Computed values

We ran ωB97M-V/SMD//B3LYP-D4 with no outer waters on aqueous [NbO(O2)(OH)3(H2O)]²⁻ (distorted pentagonal bipyramidal, singlet, ligand bound by 2 O; ligand, in any protonation state: peroxide) and found that its lowest Wiberg bond order from Nb to the ligand's O is 0.62, its highest Wiberg bond order from Nb to the ligand's O is 0.63, its Wiberg bond order from Nb to oxo is 1.62, its lowest Wiberg bond order from Nb to hydroxide is 0.55, its highest Wiberg bond order from Nb to hydroxide is 0.57 and its Wiberg bond order from Nb to water is 0.13.